Pd5Se2 (P-1), I substituting for Se, 1 in 8 by r2SCAN meta-GGA → density of electronic states g(E) within roughly 0.4 eV on either side of the Fermi level 0.599 states/eV per atom
Ba5Ga5Si (P-6m2, no. 187) by r2SCAN+SOC → density of electronic states g(E) within roughly 0.4 eV on either side of the Fermi level 0.384 states/eV per atom
WPd2Ag (P4/mmm, no. 123), neutral Ag monovacancy, 32-atom host supercell by r2SCAN meta-GGA → density of electronic states g(E) within roughly 0.4 eV on either side of the Fermi level 0.552 states/eV per atom
hexagonal Mn3Ge (P63/mmc) by DFT-LDA → density of electronic states g(E) within roughly 0.4 eV on either side of the Fermi level 1.477 states/eV per atom, spin polarization near the Fermi level -4.92 %, maximum spin magnetic moment on a single atom 2.054 μB [experiment: ordered moment 2.4 μB (D0_19, for Mn, 77 K, composition Mn3.4Ge)]
ZrTiSe4 (P2/m, no. 10), In substituting for Ti, 1-in-4 replacement by HSE06+D3(BJ) → density of electronic states g(E) within roughly 0.4 eV on either side of the Fermi level 0.215 states/eV per atom
Ti6BP2 (P-62m, no. 189), neutral Ti monovacancy (12-fold site), 27-atom host supercell by HISS → density of electronic states g(E) within roughly 0.4 eV on either side of the Fermi level 0.406 states/eV per atom
SnHfNb2S8 (P2/m, no. 10) by rVV10 → density of electronic states g(E) within roughly 0.4 eV on either side of the Fermi level 0.447 states/eV per atom
Ta6NbMo (Cmmm, no. 65), neutral Nb-on-Ta antisite (next to 8 Ta), 32-atom host supercell by HSE06 hybrid DFT → density of electronic states g(E) within roughly 0.4 eV on either side of the Fermi level 1.019 states/eV per atom
C15 ZrMo2 (Fd-3m), V substituting for Zr, 1 in 8 by DFT (PBEsol) → density of electronic states g(E) within roughly 0.4 eV on either side of the Fermi level 0.684 states/eV per atom
CoAg3Al3 (R3m, no. 160), neutral Al monovacancy (site 3 of 3), 28-atom host supercell by DFT (PBEsol) → density of electronic states g(E) within roughly 0.4 eV on either side of the Fermi level 0.516 states/eV per atom, spin polarization near the Fermi level -23.29 %
Sr3CaAl8 (P3m1, no. 156), Na substituting for Sr (next to 12 Al and 4 Sr), 1-in-9 replacement by DFT (PBEsol) → density of electronic states g(E) within roughly 0.4 eV on either side of the Fermi level 0.482 states/eV per atom
BaAg2Sn2 (I4/mmm) by vdW-DF3-opt2 → density of electronic states g(E) within roughly 0.4 eV on either side of the Fermi level 0.395 states/eV per atom
Fe3Ge (Fm-3m, no. 225), Sb substituting for Ge, 1-in-8 replacement by r2SCAN meta-GGA → density of electronic states g(E) within roughly 0.4 eV on either side of the Fermi level 0.776 states/eV per atom, spin polarization near the Fermi level -50.65 %, M_tot per cell 57.64 μB, maximum spin magnetic moment on a single atom 2.753 μB
Mg4Co (C2/c, no. 15) by DFT-LDA → density of electronic states g(E) within roughly 0.4 eV on either side of the Fermi level 0.629 states/eV per atom, spin polarization near the Fermi level -32.05 %, maximum spin magnetic moment on a single atom 0.871 μB
Sn2Si3 (Cm) by HSE06 hybrid DFT (remark: doubtful: the average over energy may be far from the value at the Fermi level itself, and can even change the other way) → density of electronic states g(E) within roughly 0.4 eV on either side of the Fermi level 0.029 states/eV per atom
Sr2ZnGa4Ge3 (P-4m2, no. 115), neutral Ge monovacancy (4-fold site), 40-atom host supercell by r2SCAN meta-GGA → density of electronic states g(E) within roughly 0.4 eV on either side of the Fermi level 0.272 states/eV per atom
Sr5Ga5Bi (P-6m2), neutral Sr vacancy (14-fold site), 33-atom cell by SG4 → density of electronic states g(E) within roughly 0.4 eV on either side of the Fermi level 0.338 states/eV per atom
SrMg2Rh2 (I4/mmm, no. 139), Al substituting for Mg, 1-in-10 replacement by SOGGA → density of electronic states g(E) within roughly 0.4 eV on either side of the Fermi level 0.458 states/eV per atom
AgAl (Fd-3m, no. 227), In substituting for Al, 1-in-16 replacement by AM05 → density of electronic states g(E) within roughly 0.4 eV on either side of the Fermi level 0.354 states/eV per atom
SrPd2InSi (P4/nmm, no. 129) by r2SCAN meta-GGA → density of electronic states g(E) within roughly 0.4 eV on either side of the Fermi level 0.504 states/eV per atom
Hf3TaS7Se (P3m1, no. 156), Cl substituting for S (site 4 of 7), 1-in-28 replacement by BEEF-vdW (remark: doubtful: the average over energy may be far from the value at the Fermi level itself, and can even change the other way) → density of electronic states g(E) within roughly 0.4 eV on either side of the Fermi level 0.171 states/eV per atom
Cu2InBi2Se2O4 (I4/mmm, no. 139) by DFT-LDA → density of electronic states g(E) within roughly 0.4 eV on either side of the Fermi level 0.272 states/eV per atom
Sc2MoAl3 (R-3m, no. 166), neutral Sc-on-Al antisite, 24-atom host supercell by HSE06 hybrid DFT → density of electronic states g(E) within roughly 0.4 eV on either side of the Fermi level 0.598 states/eV per atom
Ca3NTe (Pm-3m, no. 221), neutral N self-interstitial, 40-atom host supercell by r2SCAN meta-GGA → density of electronic states g(E) within roughly 0.4 eV on either side of the Fermi level 0.293 states/eV per atom